At the PBEsol+DMFT level, tetragonal K₂MnCl₄Br₂ in I4/mmm, #139 shows a calculated band-gap energy of 1.48 eV.
According to WC, orthorhombic Li₄CuNCl₂ in Immm, #71 (remark: doubtful: it includes the strain energy of another functional's geometry) has a formation energy of -1.09 eV/atom.
According to DFT (PBEsol), monoclinic calcium gallium silicide (Ca₃Ga₄Si₂) in C2/m, #12 (remark: without LO-TO splitting) has a maximum zone-center phonon frequency (no LO-TO splitting) of 367 1/cm.
According to HSE06 hybrid DFT, orthorhombic rubidium thallium bromide (Rb₂TlBr₃) in Immm, #71 has a unit-cell parameter a of 4.880 angstrom, a length of lattice vector b of 6.888 angstrom, a unit-cell parameter c of 14.63 angstrom, a mass density of 4.153 g/cm3, a mean nearest-neighbour distance of 3.425 angstrom and a minimum interatomic distance of 3.405 angstrom.